Calculated properties

Within PBEsol, Ga4SnO8 (space group C2/m) is found to have a Hill-averaged shear modulus GH of 67.00 GPa, a Young's modulus (Voigt–Reuss–Hill average) of 175.5 GPa, a Poisson's ratio νH in the Hill approximation of 0.310, a longitudinal wave velocity of the polycrystalline aggregate of 6.490 km/s and a shear sound speed (polycrystalline) of 3.406 km/s.
Within r²SCAN, Ba1 P2 Zr1 (space group No. 166) is found to have an average volume per atom of 25 Å3/atom.